{"formula": "low-density a-InGaZnO4 model with ρ = 4.75 g·cm⁻³", "case": "O atom (neighbours Ga at 1.86 Å (which has 4 O), Zn at 2.04 Å (4 O), Zn at 2.12 Å (4 O), In at 2.34 Å (6 O)), defect-free quenched configuration #8", "xc": "r²SCAN", "remark": "not checked against measurements; a learned potential made the glass", "O 1s BE shift (initial state only) vs. mean O BE of the defect-free film [eV]": -0.15}
{"formula": "amorphous indium-gallium oxide (1:1 In:Ga)", "case": "O atom (bonded to 2 In and 1 Ga; to 3 In and 1 Ga without the defect; 2.44 Å from the defect) at an O vacancy (charge +2; the missing O was bonded to 4 In; nearest metals In at 2.1 Å, In at 2.2 Å, In at 2.5 Å, In at 2.7 Å and Ga at 3.7 Å)", "xc": "r²SCAN", "remark": "not checked against measurements; a learned potential made the glass; without the cell's charged background, about 0.2 eV higher per unit of positive charge; with the core hole its sign may differ", "O 1s BE shift (initial state only) vs. mean O BE of the defect-free film [eV]": -0.09, "O 1s binding energy shift in the initial-state approximation, relative to the same atom without the defect [eV]": -0.07}
{"formula": "amorphous In-Ga-Zn-O (In:Ga:Zn = 1:1:2)", "case": "O atom (neighbours Ga at 1.91 Å (which has 5 O), Zn at 2.08 Å (4 O), Zn at 2.09 Å (4 O), In at 2.21 Å (6 O); 2.25 Å from the defect) at an O vacancy (charge +2; the missing O was bonded to 1 In, 1 Ga and 2 Zn; nearest metals Zn at 1.7 Å, In at 2.3 Å, Ga at 2.5 Å, Zn at 3.1 Å and Zn at 3.3 Å)", "xc": "r²SCAN", "remark": "not checked against measurements; a learned potential made the glass; includes a lasting rearrangement of the glass; without the cell's charged background, about 0.2 eV higher per unit of positive charge; with the core hole its sign may differ", "O 1s BE shift (initial state only) vs. mean O BE of the defect-free film [eV]": 0.35, "O 1s binding energy shift in the initial-state approximation, relative to the same atom without the defect [eV]": 0.92}
{"formula": "amorphous In-Ga-Zn-O (In:Ga:Zn = 10:1:1)", "case": "O atom (bonded to 2 In, 1 Ga and 1 Zn; 3.58 Å from the defect) at an O vacancy holding one H (charge +1; as H on metal; the missing O was bonded to 2 In, 1 Ga and 1 Zn; nearest metals In at 2.1 Å, Zn at 2.2 Å, In at 2.2 Å, Ga at 2.4 Å and In at 3.6 Å)", "xc": "r²SCAN", "remark": "not checked against measurements; a learned potential made the glass; without the cell's charged background, about 0.2 eV higher per unit of positive charge; with the core hole its sign may differ", "O 1s BE shift (initial state only) vs. mean O BE of the defect-free film [eV]": 0.20, "O 1s binding energy shift in the initial-state approximation, relative to the same atom without the defect [eV]": 0.08}
{"formula": "amorphous In-Ga-Zn-O (In:Ga:Zn = 2:3:1)", "case": "O atom (bonded to 1 In and 2 Ga; 2.65 Å from the defect) at an O vacancy holding one H (charge +1; as H on metal; the missing O was bonded to 1 In, 2 Ga and 1 Zn; nearest metals Ga at 2.0 Å, Ga at 2.2 Å, Zn at 2.2 Å, In at 2.6 Å and Ga at 2.9 Å)", "xc": "r²SCAN", "remark": "not checked against measurements; a learned potential made the glass; includes a lasting rearrangement of the glass; without the cell's charged background, about 0.2 eV higher per unit of positive charge; with the core hole its sign may differ", "O 1s BE shift (initial state only) vs. mean O BE of the defect-free film [eV]": 0.23, "O 1s binding energy shift in the initial-state approximation, relative to the same atom without the defect [eV]": -0.02}
{"formula": "amorphous In-Ga-Zn-O (In:Ga:Zn = 4:2:3)", "case": "O atom (bonded to 2 In and 1 Zn; 3.03 Å from the defect) at an O vacancy (charge 0; the missing O was bonded to 1 In, 1 Ga and 1 Zn; nearest metals Ga at 1.6 Å, Zn at 1.7 Å, In at 2.3 Å, In at 3.0 Å and Zn at 3.1 Å)", "xc": "r²SCAN", "remark": "not checked against measurements; a learned potential made the glass; with the core hole its sign may differ", "O 1s BE shift (initial state only) vs. mean O BE of the defect-free film [eV]": -0.11, "O 1s binding energy shift in the initial-state approximation, relative to the same atom without the defect [eV]": 0.09}
{"formula": "amorphous indium-zinc oxide (1:3 In:Zn)", "case": "O atom (bonded to 4 Zn; 3.42 Å from the defect) at interstitial H (charge -1; as H on metal; nearest metals Zn at 1.6 Å, Zn at 1.9 Å, In at 2.7 Å, Zn at 2.9 Å and Zn at 2.9 Å)", "xc": "r²SCAN", "remark": "not checked against measurements; a learned potential made the glass; usually not the lowest form at this charge; includes a lasting rearrangement of the glass; without the cell's charged background, about 0.2 eV higher per unit of positive charge; with the core hole its sign may differ", "O 1s BE shift (initial state only) vs. mean O BE of the defect-free film [eV]": 0.45, "O 1s binding energy shift in the initial-state approximation, relative to the same atom without the defect [eV]": -0.04}
{"formula": "amorphous In-Ga-Zn-O (In:Ga:Zn = 3:2:1)", "case": "O atom (bonded to 1 In and 2 Ga; 3.28 Å from the defect) at an O vacancy (charge +2; the missing O was bonded to 2 In and 1 Zn; nearest metals In at 2.3 Å, In at 2.6 Å, Zn at 2.8 Å, Ga at 2.9 Å and Ga at 3.4 Å)", "xc": "r²SCAN", "remark": "not checked against measurements; a learned potential made the glass; without the cell's charged background, about 0.2 eV higher per unit of positive charge; with the core hole its sign may differ", "O 1s BE shift (initial state only) vs. mean O BE of the defect-free film [eV]": 0.67, "O 1s binding energy shift in the initial-state approximation, relative to the same atom without the defect [eV]": 0.21}
{"formula": "In2O3 in the amorphous state", "case": "O atom (bonded to 3 In; 2.81 Å from the defect) at interstitial H (charge -1; as a hydroxyl; nearest metals In at 2.6 Å, In at 2.7 Å, In at 3.0 Å, In at 3.1 Å and In at 3.2 Å)", "xc": "r²SCAN", "remark": "not checked against measurements; a learned potential made the glass; it may ionize in a larger cell; metals trap two of the electrons, and in HSE06 such forms are almost never as stable as charge +1; includes a lasting rearrangement of the glass; without the cell's charged background, about 0.2 eV higher per unit of positive charge; with the core hole its sign may differ", "O 1s BE shift (initial state only) vs. mean O BE of the defect-free film [eV]": -0.24, "O 1s binding energy shift in the initial-state approximation, relative to the same atom without the defect [eV]": 0.12}
{"formula": "Ga2O3 in the amorphous state", "case": "O atom (of a hydroxyl; neighbours Ga at 1.92 Å (which has 5 O), Ga at 1.99 Å (6 O); H at 0.972 Å; 0.97 Å from the defect) at interstitial H (charge -1; as a hydroxyl; nearest metals Ga at 2.3 Å, Ga at 2.5 Å, Ga at 2.6 Å, Ga at 2.9 Å and Ga at 3.2 Å)", "xc": "r²SCAN", "remark": "not checked against measurements; a learned potential made the glass; metals trap two of the electrons, and in HSE06 such forms are almost never as stable as charge +1; includes a lasting rearrangement of the glass; without the cell's charged background, about 0.2 eV higher per unit of positive charge; with the core hole its sign may differ", "O 1s BE shift (initial state only) vs. mean O BE of the defect-free film [eV]": 0.32, "O 1s binding energy shift in the initial-state approximation, relative to the same atom without the defect [eV]": 0.65}
{"formula": "amorphous In-Ga-Zn oxide (In:Ga:Zn = 5:1:6)", "case": "O atom (bonded to 2 In and 2 Zn; 3.01 Å from the defect) at interstitial H (charge -1; as H on metal; nearest metals In at 1.8 Å, Zn at 2.2 Å, Zn at 2.5 Å, Zn at 3.2 Å and In at 3.3 Å)", "xc": "r²SCAN", "remark": "not checked against measurements; a learned potential made the glass; usually not the lowest form at this charge; without the cell's charged background, about 0.2 eV higher per unit of positive charge; with the core hole its sign may differ", "O 1s BE shift (initial state only) vs. mean O BE of the defect-free film [eV]": -0.06, "O 1s binding energy shift in the initial-state approximation, relative to the same atom without the defect [eV]": -0.21}
{"formula": "amorphous indium-zinc oxide (1:2 In:Zn)", "case": "O atom (bonded to 1 In and 3 Zn; 2.21 Å from the defect) at interstitial H (charge +1; as a hydroxyl; nearest metals Zn at 2.4 Å, Zn at 2.6 Å, Zn at 2.6 Å, In at 2.7 Å and Zn at 2.8 Å)", "xc": "r²SCAN", "remark": "not checked against measurements; a learned potential made the glass; without the cell's charged background, about 0.2 eV higher per unit of positive charge; with the core hole its sign may differ", "O 1s BE shift (initial state only) vs. mean O BE of the defect-free film [eV]": 0.28, "O 1s binding energy shift in the initial-state approximation, relative to the same atom without the defect [eV]": 0.12}
{"formula": "amorphous In-Ga-Zn-O (In:Ga:Zn = 2:1:1)", "case": "O atom (bonded to 3 In and 1 Ga; 2.97 Å from the defect) at an O vacancy holding one H (charge +1; as H on metal; the missing O was bonded to 2 In and 1 Ga; nearest metals In at 2.1 Å, In at 2.1 Å, Ga at 2.8 Å, Zn at 3.7 Å and Ga at 3.9 Å)", "xc": "r²SCAN", "remark": "not checked against measurements; a learned potential made the glass; includes a lasting rearrangement of the glass; without the cell's charged background, about 0.2 eV higher per unit of positive charge; with the core hole its sign may differ", "O 1s BE shift (initial state only) vs. mean O BE of the defect-free film [eV]": 0.21, "O 1s binding energy shift in the initial-state approximation, relative to the same atom without the defect [eV]": 0.04}
{"formula": "amorphous In-Ga-Zn-O (In:Ga:Zn = 2:1:2)", "case": "O atom (neighbours In at 2.07 Å (which has 5 O), Zn at 2.08 Å (4 O), In at 2.17 Å (5 O); 2.79 Å from the defect) at an O vacancy holding one H (charge +1; as H on metal; the missing O was bonded to 3 In and 1 Ga; nearest metals Ga at 1.9 Å, In at 2.2 Å, In at 2.4 Å, In at 2.5 Å and Ga at 3.4 Å)", "xc": "r²SCAN", "remark": "not checked against measurements; a learned potential made the glass; without the cell's charged background, about 0.2 eV higher per unit of positive charge; with the core hole its sign may differ", "O 1s BE shift (initial state only) vs. mean O BE of the defect-free film [eV]": -0.17, "O 1s binding energy shift in the initial-state approximation, relative to the same atom without the defect [eV]": 0.47}
{"formula": "amorphous In-Ga-Zn-O (In:Ga:Zn = 3:1:1)", "case": "O atom (bonded to 4 In; 2.90 Å from the defect) at interstitial H (charge +1; as a hydroxyl; nearest metals In at 2.5 Å, Ga at 2.6 Å, In at 2.7 Å, In at 2.7 Å and In at 2.8 Å)", "xc": "r²SCAN", "remark": "not checked against measurements; a learned potential made the glass; without the cell's charged background, about 0.2 eV higher per unit of positive charge; with the core hole its sign may differ", "O 1s BE shift (initial state only) vs. mean O BE of the defect-free film [eV]": -0.41, "O 1s binding energy shift in the initial-state approximation, relative to the same atom without the defect [eV]": 0.08}
{"formula": "amorphous gallium-zinc oxide (1:1 Ga:Zn)", "case": "O atom (bonded to 1 Ga and 3 Zn; 2.82 Å from the defect) at an O vacancy holding one H (charge -1; as H on metal; the missing O was bonded to 2 Ga and 2 Zn; nearest metals Ga at 1.5 Å, Ga at 1.6 Å, Zn at 1.9 Å, Zn at 2.4 Å and Zn at 2.9 Å)", "xc": "r²SCAN", "remark": "not checked against measurements; a learned potential made the glass; metals trap two of the electrons, and in HSE06 such forms are almost never as stable as charge +1; without the cell's charged background, about 0.2 eV higher per unit of positive charge; with the core hole its sign may differ", "O 1s BE shift (initial state only) vs. mean O BE of the defect-free film [eV]": 0.08, "O 1s binding energy shift in the initial-state approximation, relative to the same atom without the defect [eV]": -0.12}
{"formula": "amorphous gallium-zinc oxide (1:2 Ga:Zn)", "case": "O atom (bonded to 2 Ga and 1 Zn; 2.34 Å from the defect) at an O vacancy (charge +2; the missing O was bonded to 4 Zn; nearest metals Zn at 2.1 Å, Zn at 2.4 Å, Zn at 2.5 Å, Zn at 2.9 Å and Ga at 3.0 Å)", "xc": "r²SCAN", "remark": "not checked against measurements; a learned potential made the glass; includes a lasting rearrangement of the glass; without the cell's charged background, about 0.2 eV higher per unit of positive charge; with the core hole its sign may differ", "O 1s BE shift (initial state only) vs. mean O BE of the defect-free film [eV]": 0.16, "O 1s binding energy shift in the initial-state approximation, relative to the same atom without the defect [eV]": 0.39}
{"formula": "amorphous In-Ga oxide (In:Ga = 1:5)", "case": "O atom (bonded to 3 Ga; 2.56 Å from the defect) at an O vacancy (charge 0; the missing O was bonded to 3 Ga; nearest metals Ga at 1.4 Å, Ga at 1.5 Å, Ga at 2.3 Å, Ga at 2.7 Å and Ga at 3.4 Å)", "xc": "r²SCAN", "remark": "not checked against measurements; a learned potential made the glass; includes a lasting rearrangement of the glass; with the core hole its sign may differ", "O 1s BE shift (initial state only) vs. mean O BE of the defect-free film [eV]": 0.18, "O 1s binding energy shift in the initial-state approximation, relative to the same atom without the defect [eV]": 0.32}
{"formula": "amorphous In-Ga-Zn-O (In:Ga:Zn = 1:3:6)", "case": "O atom (neighbours Ga at 1.87 Å (which has 4 O), Zn at 2.07 Å (4 O), Zn at 2.07 Å (4 O), In at 2.24 Å (5 O)), defect-free quenched configuration #3", "xc": "r²SCAN", "remark": "not checked against measurements; a learned potential made the glass", "O 1s BE shift (initial state only) vs. mean O BE of the defect-free film [eV]": 0.29}
{"formula": "amorphous In-Ga-Zn-O (In:Ga:Zn = 4:1:1)", "case": "O atom (bonded to 4 In; 2.75 Å from the defect) at an O vacancy holding one H (charge +1; as H on metal; the missing O was bonded to 3 In and 1 Ga; nearest metals In at 2.1 Å, Ga at 2.2 Å, In at 2.3 Å, In at 2.7 Å and Zn at 3.0 Å)", "xc": "r²SCAN", "remark": "not checked against measurements; a learned potential made the glass; without the cell's charged background, about 0.2 eV higher per unit of positive charge; with the core hole its sign may differ", "O 1s BE shift (initial state only) vs. mean O BE of the defect-free film [eV]": 0.19, "O 1s binding energy shift in the initial-state approximation, relative to the same atom without the defect [eV]": 0.16}
{"formula": "amorphous gallium-zinc oxide (1:5 Ga:Zn)", "case": "O atom (bonded to 4 Zn; 3.51 Å from the defect) at an O vacancy holding two H (charge 0; as two H on metals; the missing O was bonded to 4 Zn; nearest metals Zn at 1.7 Å, Zn at 1.8 Å, Zn at 2.8 Å, Zn at 2.9 Å and Zn at 3.7 Å)", "xc": "r²SCAN", "remark": "not checked against measurements; a learned potential made the glass; with the core hole its sign may differ", "O 1s BE shift (initial state only) vs. mean O BE of the defect-free film [eV]": 0.12, "O 1s binding energy shift in the initial-state approximation, relative to the same atom without the defect [eV]": 0.12}
{"formula": "amorphous indium-gallium oxide (3:1 In:Ga)", "case": "O atom (bonded to 2 In and 1 Ga; 3.47 Å from the defect) at interstitial H (charge -1; as H on metal; nearest metals In at 1.8 Å, In at 2.0 Å, Ga at 2.8 Å, In at 3.0 Å and Ga at 3.7 Å)", "xc": "r²SCAN", "remark": "not checked against measurements; a learned potential made the glass; usually not the lowest form at this charge; without the cell's charged background, about 0.2 eV higher per unit of positive charge; with the core hole its sign may differ", "O 1s BE shift (initial state only) vs. mean O BE of the defect-free film [eV]": -0.18, "O 1s binding energy shift in the initial-state approximation, relative to the same atom without the defect [eV]": -0.11}
{"formula": "amorphous indium-zinc oxide (1:5 In:Zn)", "case": "O atom (bonded to 4 Zn; 2.08 Å from the defect) at interstitial H (charge +1; as a hydroxyl; nearest metals Zn at 2.4 Å, Zn at 2.5 Å, Zn at 2.6 Å, Zn at 2.6 Å and Zn at 2.7 Å)", "xc": "r²SCAN", "remark": "not checked against measurements; a learned potential made the glass; includes a lasting rearrangement of the glass; without the cell's charged background, about 0.2 eV higher per unit of positive charge; with the core hole its sign may differ", "O 1s BE shift (initial state only) vs. mean O BE of the defect-free film [eV]": -0.05, "O 1s binding energy shift in the initial-state approximation, relative to the same atom without the defect [eV]": 0.14}